[RPBE//r²SCAN+rVV10] bare zinc-blende ZnS(110), etch step *ZnCl + HCl(g) → *ZnCl-Cl + H (on 1 S) (HCl splitting its H-Cl bond; once the site has reacted with 1 HCl), 1.22 nm² slab cell (remark: not checked against measurements; a barrierless path may exist; a higher saddle may lie on the way; the saddle covers only a later part of the step): activation energy Ea, referenced to the adsorbed state = 0.49 eV, apparent activation barrier relative to the separated reactants = 0.34 eV
[r²SCAN+rVV10] free-standing Hf₀.₅Zr₀.₅O₂ slab (parent phase: non-polar orthorhombic Pbcn, orientation: (111), cation layers: 2), indices in the a, b, c = 4.9, 5.7, 5.2 Å setting, Hf/Zr alternating plane by plane, adsorbate-free (remark: not checked against measurements; it may have no barrier to the lower form; only metastable): effective coordination number (ECoN) of cation layer 1 from the higher-vacuum-level surface = 4.8, effective coordination number (ECoN) of cation layer 2 from the higher-vacuum-level surface = 5.1
[optB88-vdW on rev-vdW-DF2 geometries] β-Ga₂O₃, clean (010) surface, ordered monolayer of C6H6O (R-OH → RO* + H*, R = phenyl, H* on a surface anion), 2.91 molecules/nm², 2 per cell (remark: this kind of calculation missed its lab check; such changes were mostly too negative): coating-induced work function change Δφ from the vacuum level shift under flat-band conditions = -1.01 eV
[optB86b-vdW on r²SCAN geometries] V2N in P-31m, Ti migration by the vacancy mechanism, on V's site, paired with a vacancy of V (remark: not checked against measurements): solute–vacancy binding energy (positive = attractive) = 0.01 eV